First-principles data

We ran r2SCAN+U on rhombohedral AuCrO<sub>2</sub> (R-3m, no. 166) and found that its electron density of states mass is 2.9 m_e, its effective density of conduction states at 300 K is 1.2e+20 per cm³, its distance to the next conduction band of its spin is 0.64 eV, its hole mass is 0.73 m_e, its hole density of states mass is 3.3 m_e and its effective density of valence states at 300 K is 1.5e+20 per cm³.
When triclinic C<sub>15</sub>H<sub>10</sub>N<sub>2</sub>OS (P-1, no. 2) is calculated with r2SCAN+rVV10, the mean Bader charge (C) is 0.18 e, the mean Bader charge (H) is 0.08 e, the mean Bader charge (O) is -1.17 e, the mean Bader charge (N) is -1.25 e and the mean Bader charge (S) is 0.17 e.
When Mg5Au6Sn (Cmmm) is calculated with DFT-r2SCAN, the formation energy is -0.51 eV/atom.
We ran DFT-r2SCAN on orthorhombic In<sub>3</sub>Ir<sub>2</sub>Sr (Cmcm, no. 63) and found that its width of hyperbolic range is 0.00 eV and its mean interband ε2 from 800 to 2500 nm is 36.